Simulation summary

formula, space group, system, method, remark, result, experiment
Hf3TaCN3, Pm-3m, -, SOGGA, -, density of states within about 0.2 eV of the Fermi energy 0.291 states/eV per atom, -
Li2Ga, Cmcm, uniaxially strained by -1% along [010], GGA-PBEsol, -, density of states within about 0.2 eV of the Fermi energy 0.235 states/eV per atom; strain energy 0.198 meV/atom; uniaxial tensile stress (negative in compression) -0.494 GPa, -
SnSi3Ge4, P3m1, under 1.5 GPa, rSCAN, -, density of states within about 0.2 eV of the Fermi energy 0.077 states/eV per atom, -
rock-salt ScN, -, (110) in-plane biaxial strain of +1.5%, AM05, -, density of states within about 0.2 eV of the Fermi energy 0.025 states/eV per atom, -
Sr4Ag, Pm-3m, -, HSE, doubtful, density of states within about 0.2 eV of the Fermi energy 1.038 states/eV per atom, -
HfZr3Ag2, P4mm, -, GGA-PBEsol, -, density of states within about 0.2 eV of the Fermi energy 0.613 states/eV per atom; Hill shear modulus 44.79 GPa; Hill Young's modulus E_H 119.0 GPa; c11 175.1 GPa; c12 60.80 GPa; c13 106.2 GPa, -
LaY2Cd, P4/mmm, constrained to the LaY2In lattice, r²SCAN, -, "density of states within about 0.2 eV of the Fermi energy 1.283 states/eV per atom; average Fermi velocity 2.686 10⁵ m/s; free-carrier plasma energy averaged over all directions 3.500 eV; ħω_p,ab 3.755 eV; free-carrier plasma energy in the c direction 2.925 eV; ⟨ρλ⟩ (orientational average) 14.96 10⁻¹⁶ Ω m²", -
RhPt5, Cmmm, (010) in-plane biaxial strain of +3%, r²SCAN, -, "density of states within about 0.2 eV of the Fermi energy 1.811 states/eV per atom; strain energy 20.04 meV/atom; average in-plane normal stress (+ tensile, − compressive) 6.213 GPa", -
CaCdSi, P4/nmm, -, AM05, -, density of states within about 0.2 eV of the Fermi energy 0.223 states/eV per atom, -
Hf2TaAlC4, Pmmm, -, r²SCAN+SOC, -, density of states within about 0.2 eV of the Fermi energy 0.111 states/eV per atom, -
NbPdGa, P63/mmc, -, r²SCAN, -, "density of states within about 0.2 eV of the Fermi energy 0.554 states/eV per atom; free-carrier plasma energy averaged over all directions 5.102 eV; ħω_p,ab 3.506 eV; free-carrier plasma energy in the c direction 7.316 eV; ⟨ρλ⟩ (orientational average) 10.30 10⁻¹⁶ Ω m²; resistivity–mean free path product in the basal plane 18.56 10⁻¹⁶ Ω m²", -
Mn3Si, Pm-3m, -, r²SCAN, -, density of states within about 0.2 eV of the Fermi energy 0.811 states/eV per atom; average Fermi velocity 1.949 10⁵ m/s; spin polarisation near the Fermi level -53.31 %; largest on-site spin moment 2.499 Bohr magnetons, "Mn3Si (D0_3, Fm-3m): ordered moment = 1.72 μB (for Mn, 4.2 K, C site)"
Ta2Mo, P-3m1, -, BEEF-vdW, -, density of states within about 0.2 eV of the Fermi energy 1.040 states/eV per atom; Hill shear modulus 54.95 GPa; Hill Young's modulus E_H 151.9 GPa; c11 283.6 GPa; c12 173.4 GPa; c13 184.0 GPa, -
AuSn, P6/mmm, -, vdW-DF2, -, density of states within about 0.2 eV of the Fermi energy 0.565 states/eV per atom, -
Sr2Cu3Al, Cm, -, HSE, doubtful: this method may have relaxed the cell to another structure than the given one, density of states within about 0.2 eV of the Fermi energy 0.479 states/eV per atom, -
AgCuNi2O4, P-6m2, -, r²SCAN, -, density of states within about 0.2 eV of the Fermi energy 0.417 states/eV per atom; spin polarisation near the Fermi level 100 %; Hill shear modulus 32.03 GPa; Hill Young's modulus E_H 90.37 GPa; c11 183.9 GPa; c12 145.1 GPa, -
Ni2Ga2Sn, P-3m1, -, r²SCAN-L, -, density of states within about 0.2 eV of the Fermi energy 0.257 states/eV per atom, -
Ag3Ga, Pm-3m, (111) in-plane biaxial strain of -1.6%, WC+SOC, -, density of states within about 0.2 eV of the Fermi energy 0.316 states/eV per atom; average Fermi velocity 11.15 10⁵ m/s, -
MgScNiCu, F-43m, -, r²SCAN, -, density of states within about 0.2 eV of the Fermi energy 0.642 states/eV per atom; average Fermi velocity 5.576 10⁵ m/s; free-carrier plasma energy averaged over all directions 6.021 eV; ⟨ρλ⟩ (orientational average) 8.245 10⁻¹⁶ Ω m², -
CuSiSO2, Pmc21, -, vdW-DF-C09, -, density of states within about 0.2 eV of the Fermi energy 0.456 states/eV per atom, -
VPt2S6, C2/m, -, HSE06+D3(BJ), -, density of states within about 0.2 eV of the Fermi energy 0.129 states/eV per atom; spin polarisation near the Fermi level 44.34 %; largest on-site spin moment 1.174 Bohr magnetons, -
C54 TiSi2, Fddd, -, HSE, -, density of states within about 0.2 eV of the Fermi energy 0.284 states/eV per atom, -
W2IrRh, P4/mmm, -, DFT-LDA, -, density of states within about 0.2 eV of the Fermi energy 0.446 states/eV per atom; average Fermi velocity 7.416 10⁵ m/s, -
AuCu2Zn, Pmmm, -, HSE12s+SOC, "doubtful: the k-mesh, or the interpolation on it, may be too coarse", density of states within about 0.2 eV of the Fermi energy 0.218 states/eV per atom; average Fermi velocity 12.24 10⁵ m/s, -